Computed values

## In3Ga2P4Sb (R3m, no. 160)
N12 results
E_form: -0.16 eV atom⁻¹

## PtCu2Al (F-43m)
BEEF-vdW results
calculated VBM–CBM gap: 0.00 eV

## Ag2Ga2SeSTe2 (C2, no. 5)
r2SCAN meta-GGA results
E_form: -0.44 eV atom⁻¹

## CsBrF2 (R-3m, no. 166), +1.5% (0001) biaxial strain, out-of-plane dimension fixed
RS-DDH results
calculated VBM–CBM gap: 6.84 eV

## BaCuAl3 (I4mm, no. 107)
DFT (PBEsol) results
mean atomic volume: 21.3 Å³/atom

## Pb4CdSTe4 (R3m, no. 160)
PET-OMat-S (machine-learned potential) results
E_form: -0.40 eV atom⁻¹

## CaMgTe2 (R-3m, no. 166)
r2SCAN0 results
calculated VBM–CBM gap: 3.36 eV

## WB2 (R-3m, no. 166)
r2SCAN+SOC results
E_form: -0.32 eV atom⁻¹

## Re3Si4 (I4/mmm)
PET-OMat-S (machine-learned potential) results
polycrystalline shear modulus in the Voigt-Reuss-Hill approximation: 112.5 GPa
polycrystalline Young's modulus (Hill): 292.7 GPa
elastic tensor component C11: 419.3 GPa
elastic tensor component C12: 157.4 GPa
elastic tensor component C13: 146.6 GPa
elastic tensor component C33: 469.2 GPa

## LiCa2NSe (P4/mmm), on the lattice of LiCa2NTe
HSE06 hybrid DFT results
calculated minimum vertical band gap: 1.888 eV

## NiCo2Si2 (P3m1, no. 156)
DFT (PBEsol) results
E_form: -0.46 eV atom⁻¹

## Cd2ZnSSe2 (P3m1, no. 156)
TM results
calculated minimum vertical band gap: 0.815 eV

## Li2TlGaTe4 (I-4)
DFT-LDA results
calculated VBM–CBM gap: 0.96 eV

## Mo2CSi (P63/mmc)
HSE12 results
lowest zone-centre optic mode frequency (negative when imaginary): 77.66 cm⁻¹

## AuPbBi (F-43m)
HSE06 hybrid DFT results
E_form: -0.05 eV atom⁻¹

## Mg2In3 (R-3m, no. 166)
DFT (PBEsol) results
bulk modulus B: 45 GPa